DFT results

Q: What does PBEsol ΔSCF on r2SCAN+rVV10 geometries give for a surface Hf atom (bonded to 7 O, and to F of the adsorbate; 2.4 Å below the adsorbate-free surface's top heavy atom) beside reacted F2 (split into 2 × F (on Hf)) on (1̄11)-oriented monoclinic HfO₂ with a hydroxylated surface holding 2.3 terminal OH, 2.3 bridged OH and 2.3 H₂O per square nanometre (adsorbate coverage of 0.76 per nm²) (remark: its lab check passed, but had no case like this; its calibration, in a metal, may not carry over; other products may be lower; less sure for a transition metal in a compound)?
A: The Hf 4f7/2 BE (vs. E_vac of the adsorbate-free surface, one-point calibration to experiment) is 20.77 eV.